Simulation summary

Crystal	Case	Method	Remark	Initial-state W 4f binding-energy shift from the perfect crystal (mean over 3 atoms 1.7 Å from the defect's centre) [eV]	Initial-state Se 3d binding-energy shift from the perfect crystal (mean over 6 atoms 3.5 Å from the defect's centre) [eV]	Initial-state Se 3d binding-energy shift from the perfect crystal (mean over 6 atoms 3.7 Å from the defect's centre) [eV]
2H-Se2W	O-on-Se substitution complexed with a Se-site vacancy, 2H polytype, at the measured lattice, charge 0	r²SCAN	such values missed their lab check, which had only other elements	0.25	0.03	0.08